DFT results

Crystal	Case	Theory	Remark	Quadrupole coupling constant C_Q of ¹¹⁵In [MHz]	Electric field gradient asymmetry parameter
InGaZnO4 in a low-density amorphous state at 4.75 g/cm³	In atom (with a share of the trapped electrons; neighbours O at 2.19 and 2.44 Å; nearest metal Zn at 3.35 Å; 2.91 Å from the defect) at an O vacancy holding one H (charge -1; as H on metal; the missing O was bonded to 3 In; nearest metals In at 2.0 Å, In at 2.6 Å, In at 2.9 Å, Zn at 3.1 Å and In at 3.6 Å)	DFT-r2SCAN	such values missed their lab check, which had only other elements; a learned potential made the glass; metals trap two of the electrons, and in HSE06 such forms are almost never as stable as charge +1	-295	0.77